| formula | symmetry | system | functional | theoretical bandgap [eV] |
|---|---|---|---|---|
| Mo2SSe2Te | P3m1, trigonal | +0.8% (0001) biaxial strain | GW (G0W0 from PBE) | 0.72 |